First-principles data

At the r²SCAN level, cubic NiCo5S8 (space group F-43m, No. 216) shows a net magnetization of 0.057 T and a spin polarisation P(EF) of 97 %.
According to r2SCAN+U, CsNi2F6 (space group Fd-3m) has a net magnetization of 0.27 T and a spin polarisation P(EF) of 100 %.
At the r²SCAN level, cubic Pd7Cu (space group Fm-3m, No. 225) shows a net magnetization of 0.18 T and a spin polarisation P(EF) of -25 %.
According to r2SCAN+rVV10, C4H14MnN8O6 (space group P-1) has a net magnetization of 0.19 T.